First-principles data

formula; space group; case; functional; remark; result
Mn₂NiO₃ (10-10) surface; P-3m1, No. 164; 8.0 Å film; PBEsol; doubtful; "density of states within about 0.2 eV of the Fermi level 0.434 states/eV per atom; spin polarisation near the Fermi level 29.17 %"
rock-salt vanadium carbide (0 0 1) surface; Fm-3m, No. 225; 6.2 Å film; revPBE; -; density of states within about 0.2 eV of the Fermi level 0.576 states/eV per atom